Computed values

At the level of a mean-field microkinetic model on rev-vdW-DF2 (worse than guessing on published processes), thermal atomic layer deposition of CoSi2 from CoH(PF3)4, followed by SiHCl3 and then H2, on the mixed Co/Si-terminated CoSi2(110) surface (doses: 10 Pa for 2 s then 100 Pa for 10 s then 100 Pa for 10 s, with 5 s purges) (remark: this model missed its lab check; growth from the precursor alone may be false; some by-products' volatility is assumed; no growth of CoSi2; that may be false, as this functional puts deposition too far uphill) shows a net per-cycle Co growth at 100 °C of 0.00 atoms/nm², a net per-cycle Si growth at 100 °C of -0.0097 atoms/nm², a net per-cycle Co growth at 200 °C of 0.00 atoms/nm² and a net per-cycle Si growth at 200 °C of 0.00 atoms/nm².